Calculated properties

- monoclinic Au₈PdMg₂(110) surface (space group C2/m, #12), 3.9 Å film: HSE06 calculated band gap 0.0 eV
- CaMgP2Se6 (space group R3), sheet, 2 layers: r²SCAN+D3(BJ) ionization energy 6.5 eV
- tetragonal Mo₂W₃Nb (space group P4/mmm, #123), neutral Mo vacancy, 24-atom cell: HISS density of states within about 0.4 eV of the Fermi level 0.426 states/eV per atom
- monoclinic TaZrHf₂S₈ (space group P2/m, #10), neutral S vacancy (site 4 of 4), 24-atom cell, from the pure elements: rev-vdW-DF2 (remark: doubtful: it includes the strain energy of another functional's geometry) formation energy 3.7 eV
- orthorhombic Fe₈ReCo₇ (space group Cmmm, #65), middle pair: MACE-MPA-0 (machine-learned potential) interaction energy of the pair (negative for attraction) -0.163 eV
- triclinic NbTa₄Ti₂ (space group P1̄, #2), neutral Ta-on-Ti antisite, 35-atom cell, from the pure elements: rev-vdW-DF2 (remark: doubtful: it includes the strain energy of another functional's geometry) formation energy 0.0 eV
- cubic IrSrSi (space group P2₁3, #198), As at the Si position, 1 in 8: PET-OMAD-S (machine-learned potential) substitution energy 0.0 eV
- tetragonal Rb₂Cs₂OAt₂ (space group I4/mmm, #139): HSE06 electron effective mass 0.31 electron masses